{"compound": "Sn₃S₂Cl₂", "space_group": "C2/m", "method": "r2SCAN+rVV10", "5s orbital population per Sn atom (occupied states)": 1.8, "centroid of the occupied Sn 5s PDOS (E_VBM = 0) [eV]": -5.73, "5p orbital population per Sn atom (occupied states)": 1.6, "3p orbital population per S atom (occupied states)": 4.6, "centroid of the occupied S 3p PDOS (E_VBM = 0) [eV]": -3.27, "3p orbital population per Cl atom (occupied states)": 5.4}
{"compound": "KCu₂ICl₂", "space_group": "P2₁/m", "method": "r2SCAN+rVV10", "abs(CQ) for Cu [MHz]": 13.2, "maximum copper nuclear quadrupole resonance (NQR) frequency [MHz]": 6.90, "electric field gradient Vzz at I [×10²¹ V/m²]": 34.2, "I quadrupolar asymmetry parameter ηQ": 0.18, "abs(CQ) for I [MHz]": 568, "maximum iodine nuclear quadrupole resonance (NQR) frequency [MHz]": 169}
{"compound": "scandium iron germanide (Sc₂Fe₆Ge₃)", "space_group": "P-62m", "method": "r2SCAN", "maximum spin moment within an atomic sphere [μ_B]": 2.66}
{"compound": "intermetallic Mg₃Ag₃Al₂", "space_group": "Immm", "method": "r2SCAN", "cell volume per atom [Å3/atom]": 17.7}
{"compound": "yttrium osmium hydride (YOsH₅)", "space_group": "Cmcm", "method": "r2SCAN shifted to the HSE06 gap", "index of refraction along a at a wavelength of 589 nm": 2.75, "n (E ∥ b, λ = 589 nm)": 2.75, "real part of the refractive index for E ∥ c at 589 nm": 3.23}
{"compound": "OsC₄O₄Cl₂", "space_group": "C2/c", "method": "r2SCAN+rVV10", "ratio of bulk modulus to shear modulus": 1.70, "longitudinal elastic wave velocity (vl) [km/s]": 2.57, "shear sound velocity [km/s]": 1.47, "mean sound velocity vm [km/s]": 1.64, "Debye temperature [K]": 189, "minimum lattice thermal conductivity [W/mK]": 0.46}
{"compound": "AuSbS₃", "space_group": "P2₁/c", "method": "HSE06", "computed direct gap Eg^dir [eV]": 1.50, "computed band gap with SOC [eV]": 1.48, "computed SOC-corrected minimum direct gap [eV]": 1.53}
{"compound": "Rh3Zn2In", "space_group": "P4/mmm", "method": "r2SCAN", "ΔEf [eV atom⁻¹]": -0.48}
{"compound": "sodium tungsten fluoride (NaWF₆)", "space_group": "P-1", "method": "r2SCAN+U+rVV10", "mh* along [111] [m_e]": 27}
{"compound": "intermetallic Mg₂NiAu", "space_group": "P4/mmm", "method": "r2SCAN", "N(EF) [per eV per atom]": 0.39}
{"compound": "intermetallic MgPdAuZn", "space_group": "Pmmm", "method": "r2SCAN", "reflectivity at 450 nm [%]": 55, "reflectivity at 550 nm [%]": 65, "reflectivity at 633 nm [%]": 68, "reflectivity at 650 nm [%]": 70}
{"compound": "Pd7AuGe2", "space_group": "I4/mmm", "method": "r2SCAN", "cell volume per atom [Å3/atom]": 16.0}
{"compound": "potassium nickel plutonium bromide (KNiPuBr₆)", "space_group": "P-31c", "method": "r2SCAN+U", "electric field gradient Vzz at K [×10²¹ V/m²]": -0.55, "K quadrupolar asymmetry parameter ηQ": 0.15, "abs(CQ) for K [MHz]": 0.797, "maximum potassium nuclear quadrupole resonance (NQR) frequency [MHz]": 0.400, "electric field gradient Vzz at Ni [×10²¹ V/m²]": -0.095, "Ni quadrupolar asymmetry parameter ηQ": 0.80}
{"compound": "CsCeAuSe3", "space_group": "Cmcm", "method": "r2SCAN+rVV10", "average QTAIM charge of Cs [e]": 0.80, "average QTAIM charge of Ce [e]": 1.83, "average QTAIM charge of Au [e]": -0.15, "average QTAIM charge of Se [e]": -0.83}
{"compound": "intermetallic Ba₄PdCu", "space_group": "P2/m", "method": "r2SCAN+rVV10", "C44 [GPa]": 5.6, "C55 [GPa]": 4.7, "C66 [GPa]": 5.5, "C15 [GPa]": -0.8, "C25 [GPa]": -1.8, "C35 [GPa]": -1.0}
{"compound": "C7H5O2I", "space_group": "P21", "method": "r2SCAN+rVV10", "5p orbital population per I atom (occupied states)": 4.9, "centroid of the occupied I 5p PDOS (E_VBM = 0) [eV]": -2.15}